Formula & Space group & Case & Theory & Result \\
\hline
SrPdTeO$_{6}$ & #149 & point defect Sb$_{Pd}$ & the study of a defect (r2SCAN, against HSE06's band edges, with one trapped carrier's self-interaction removed) & defect formation energy at mid-gap under the most favorable growth conditions -0.72 eV \\
BaCaSi & Pnma & interstitial Si & the study of a defect (r2SCAN, against HSE06's band edges) & defect formation energy at mid-gap under the most favorable growth conditions 1.34 eV; energy to form the interstitial from its elemental reservoir at a mid-gap Fermi level 0.66 eV \\
CaZnOS & #186 & point defect In$_{Ca}$ & the study of a defect (r2SCAN, against HSE06's band edges) & defect formation energy at mid-gap under the most favorable growth conditions 0.59 eV \\
C$_{5}$H$_{7}$ON$_{3}$S·3H$_{2}$O & #2 & point defect B$_{C}$ & the study of a defect (r2SCAN+rVV10, against HSE06's band edges) & defect formation energy at mid-gap under the most favorable growth conditions 1.35 eV \\
ZrSnO$_{4}$ & #65 & point defect Cl$_{i}$ & the study of a defect (r2SCAN, against HSE06's band edges) & defect formation energy at mid-gap under the most favorable growth conditions 5.36 eV; energy to form the interstitial from its elemental reservoir at a mid-gap Fermi level 4.16 eV \\
SrZn$_{7}$O$_{8}$ & #156 & point defect V$_{O}$ & the study of a defect (r2SCAN, against HSE06's band edges) & defect formation energy at mid-gap under the most favorable growth conditions -1.01 eV \\
scheelite ErVO$_{4}$ & - & point defect Se$_{i}$ & the study of a defect (r2SCAN, against HSE06's band edges) & defect formation energy at mid-gap under the most favorable growth conditions 4.51 eV; energy to form the interstitial from its elemental reservoir at a mid-gap Fermi level 4.51 eV \\
Bi$_{3}$NbO$_{7}$ & #20 & point defect Ni$_{Bi}$ & the study of a defect (r2SCAN, against HSE06's band edges) & defect formation energy at mid-gap under the most favorable growth conditions 1.02 eV \\